DFT results

InGaZnO₄ (amorphous, low density, 5.53 g/cm³), O atom (bonded to 1 In, 1 Ga and 1 Zn; to 1 In, 1 Ga and 2 Zn without the defect; 2.49 Å from the defect) at an O vacancy (charge +2; the missing O was bonded to 2 In and 1 Ga; nearest metals In at 2.4 Å, In at 2.5 Å, Ga at 2.9 Å, Ga at 3.0 Å and Zn at 3.1 Å) by LAK on r2SCAN geometries (remark: such values missed their lab check; a learned potential made the glass) → ¹⁷O quadrupolar coupling constant C_Q 4.11 MHz